Computed values

| formula | functional | undoped Seebeck coefficient with scattering by density of states (900 K) [μV/K] |
|---|---|---|
| β-SiB<sub>3</sub> | r2SCAN with spin–orbit coupling | -252 |